(101) AlAu5Mg4 surface (P4/mmm), 12.7 Å film / r2SCAN+D3(BJ)-ATM (remark: doubtful) / density of states within about 0.2 eV of the Fermi energy 0.279 states/eV per atom
Al4SnGeTe2 (I-4) / r2SCAN / atomic volume 28.5 Å3/atom
AlGaIn4Sb6 (C2) / r2SCAN+SOC / density of states within about 0.4 eV of the Fermi energy 0.378 states/eV per atom
In6P2As3Sb (Pmm2), neutral V_In defect (site 4 of 4), 24-atom cell, from the pure elements / N12 (remark: doubtful: it includes the strain energy of another functional's geometry) / defect formation energy 2.66 eV
(100) BaNa2SiSe4 surface (I-42m), 11.1 Å film / HSE06 / conduction band minimum below the vacuum level 3.19 eV
ZrTi5C6 (P-3m1), V substituting for Ti (site 1 of 3), 5% V / r2SCAN / density of states within about 0.4 eV of the Fermi energy 0.162 states/eV per atom
(100) SnGaAg2Ba surface (P4/nmm), 9.5 Å film / PBEsol / surface energy per unit area 0.74 J/m2
SnIn2TeO8 (Cmmm) / PBEsol / average electron effective mass 0.18 m_e